Within DD-PBE0 on HSE06 geometries, a sulfur–nitrogen defect pair (S$_\text{O}$–N$_\text{O}$) in α-quartz SiO$_{2}$ (charge 0, spin 1/2, about C1 symmetry, nucleus: Si with 3 O at 1.61 to 1.62 Å and 1 N at 1.69 Å, 1.69 Å from the atom with the most spin) is found to have a spin density integrated over the atom's Voronoi cell of 0.008 electrons.
Within a mean-field microkinetic model on optB88-vdW//rev-vdW-DF2 (worse than guessing on published processes), thermal ALD of NiSi on Ni/Si-terminated NiSi(111) with the dosing sequence CpNi(allyl) → SiH$_{4}$ → H$_{2}$ (doses: 10 Pa for 2 s then 100 Pa for 10 s then 100 Pa for 10 s, with 5 s purges) (remark: this model missed its lab check; the model has no sink for the precursor's carbon, so any that stays limits growth; no growth of NiSi, with solid C favoured; that may be false, as this functional puts deposition too far uphill) is found to have a net Ni atom uptake per ALD cycle at 200 °C of 0.024 atoms/nm² and a net Si atom uptake per ALD cycle at 200 °C of 0.024 atoms/nm².